compound; space group; theory; bulk modulus [GPa]
ordered Ga₀.₅Al₀.₅As; Cm, #8; DFT-PBE; 64
Sc₅MnAl₂C₂; I4/mmm, #139; MACE-MPA-0 (machine-learned potential); 95
InMo; Pm3̄m, #221; DFT (LDA); 179
ordered Zr₀.₂₅Ti₀.₇₅Ga₀.₂₅Al₀.₇₅; Pm, #6; MACE-MPA-0 (machine-learned potential); 117